DFT results

cubic GaAs, Ta at the Ga position, defect charge +1, spin magnetic moment 1 μ$_B$ by HSE06 (remark: from a small supercell, whose images affect the defect strongly; rough, as its distortion may be an artifact of one k-point; the force constants are rough) -> smallest eigenvalue of the on-site force-constant matrix of Ta 15.3 eV/Å², middle eigenvalue of the on-site force-constant matrix of Ta 15.5 eV/Å², on-site IFC of Ta (stiffest axis) 17.4 eV/Å²